First-principles data

Sn₅CuO₆ (space group No. 25) by PBE+D3(BJ) → average volume per atom 17.2 Å³ per atom
InAlO₃ (space group No. 194), +1.5% biaxial strain in the (0001) plane by GW (G₀W₀@PBE) → computed min. direct gap 4.264 eV